crystal; symmetry; case; theory; remark; result
hydroxylated monoclinic ZrO2(-111), with 4.5 bridging OH per nm²; -; "surface O atom (bonded to H and Zr, and to Zr of the adsorbate; 0.3 Å above the adsorbate-free surface's top heavy atom) beside intact adsorbed Zr(NEtMe)4, coverage 0.75 per nm²"; r2SCAN on r2SCAN+rVV10 geometries; a bond of the surface opens; "ground-state Bader charge of O -1.29 e; O Bader charge (core-hole state, incl. hole charge) -0.83 e"
TiO2 (anatase, 16 f.u.) with Ti partially replaced by 1 Er and 1 Ta; -; stress-free P1 structure, lowest-energy arrangement identified; r2SCAN+rVV10; "not checked against measurements; 4f levels left out"; "normalised weight w_O at the valence band edge 0.96; Ti contribution to the conduction band minimum 0.93"
gaseous WCl2Br; -; name: bromodichlorotungsten; G0W0@ωB97X-D3(BJ)//ωB97X-D3(BJ); not checked against measurements; "IE of occupied level 7, numbered from the top with degenerate levels merged 13.2 eV; IE of occupied level 8, numbered from the top with degenerate levels merged 13.2 eV; IE of occupied level 9, numbered from the top with degenerate levels merged 13.5 eV; IE of occupied level 10, numbered from the top with degenerate levels merged 13.8 eV; IE of occupied level 11, numbered from the top with degenerate levels merged 14.3 eV; IE of occupied level 12, numbered from the top with degenerate levels merged 24.2 eV"
Ru (ruthenium metal); P6_3/mmc; interstitial oxygen atom paired with a substitutional phosphorus atom on the ruthenium site, supercell: 96 sites, separation: 1.67 Å, shared host neighbors: none, Ru neighbors of O: 3; r2SCAN; -; off-centre shift of phosphorus relative to its lattice site 0.64 angstrom